Task: estimate the DD-RSH-CAM result for an interstitial B atom in cristobalite-like GeSe2 (I-42d, no. 122) (remark: the guest may have taken a host atom's site).
Answer: distance between B and its nearest neighbor Se in the +2 charge state 2.02 Å and distance between B and its nearest neighbor Se in the +1 charge state 2.01 Å

Task: estimate the HSE06 result for B on Ge's site in Ge4Se3S (P-1) (an ordered alloy, on the 2i site with 3 Se neighbours at a mean 2.55 Å).
Answer: distance between B and its nearest neighbor Se in the +1 charge state 1.94 Å, displacement of B from the lattice site in charge state +1 1.19 Å, distance between B and its nearest neighbor Se in the -1 charge state 2.06 Å and displacement of B from the lattice site in charge state -1 0.56 Å

Task: estimate the HSE06 result for B on the Se site in wurtzite CdSe.
Answer: distance between B and its nearest neighbor Se in the +3 charge state 1.98 Å, displacement of B from the lattice site in charge state +3 2.85 Å, distance between B and its nearest neighbor Cd in the 0 charge state 2.41 Å, displacement of B from the lattice site in charge state 0 0.02 Å, distance between B and its nearest neighbor Cd in the -1 charge state 2.27 Å and displacement of B from the lattice site in charge state -1 0.04 Å

Task: estimate the DD-RSH-CAM result for an interstitial B atom in gamma-InSe (R3m, no. 160) (remark: this charge state isn't settled).
Answer: distance between B and its nearest neighbor Se in the +3 charge state 1.99 Å, distance between B and its nearest neighbor Se in the +1 charge state 1.96 Å, distance between B and its nearest neighbor Se in the 0 charge state 1.83 Å and distance between B and its nearest neighbor Se in the -1 charge state 1.87 Å

Task: estimate the HSE06 result for B on Mo's site in 2H-MoSe2 (P63/mmc).
Answer: distance between B and its nearest neighbor Se in the 0 charge state 2.02 Å, displacement of B from the lattice site in charge state 0 0.92 Å, distance between B and its nearest neighbor Se in the -1 charge state 2.03 Å, displacement of B from the lattice site in charge state -1 0.92 Å, distance between B and its nearest neighbor Se in the -2 charge state 2.02 Å and displacement of B from the lattice site in charge state -2 0.87 Å

Task: estimate the r²SCAN+rVV10 result for an interstitial B atom in GeAsSe (Pnna, no. 52).
Answer: distance between B and its nearest neighbor Se in the +3 charge state 2.08 Å and distance between B and its nearest neighbor Ge in the -1 charge state 2.08 Å

Task: estimate the HSE06 result for an interstitial B atom in alpha-GeSe (Pnma, no. 62) (remark: this charge state isn't settled).
Answer: distance between B and its nearest neighbor Se in the +3 charge state 2.07 Å, distance between B and its nearest neighbor Se in the +1 charge state 2.04 Å and distance between B and its nearest neighbor Se in the 0 charge state 2.05 Å